Simulation summary

RaAg2O4 [#88] was studied in DFT-r2SCAN, where its E_form equals -1.0 eV per atom.

Within DFT-r2SCAN, LiHgPuO5 [#15] is found to have an E_form of -1.9 eV per atom.

Within r2SCAN+U, Cs3KPu2Br9 [#2] is found to have an E_form of -2.0 eV per atom.

Cs2Tl2IrO4 [#12] was studied in r2SCAN+rVV10, where its E_form equals -1.1 eV per atom.

Within DFT-r2SCAN, Ce(CN2)Cl [P21/m] is found to have an E_form of -1.4 eV per atom.

Within DFT-r2SCAN, Li2ReCl6 [#58] is found to have an E_form of -1.4 eV per atom.

Within DFT-r2SCAN, V2Co3Ru [#65] is found to have an E_form of -0.1 eV per atom.

MnNi9Sb2 [P4/mmm] was studied in DFT-r2SCAN, where its E_form equals -0.1 eV per atom.